First-principles data

Calculations on a neutral Ti vacancy in RuTiSi in Ima2, no. 46 with r2SCAN with the RPA's correction yield a V_Ti formation energy (RPA-corrected) of 3.32 eV.